C_O-H complex near the amorphous Al2O3/bixbyite In2O3(001) interface, in bixbyite In2O3, 6.2 Å from interface 1 / TASK (remark: one site in one model; the passivant doesn't stay bonded at the defect; includes a wider rearrangement of the stack; an unsure charge correction; its depth differs with its charge; the same calculation in HSE06 missed its lab check) / position of the +7/+5 defect level above the bixbyite In2O3 valence band maximum: 1.29 eV / position of the +5/+3 defect level above the bixbyite In2O3 valence band maximum: 1.42 eV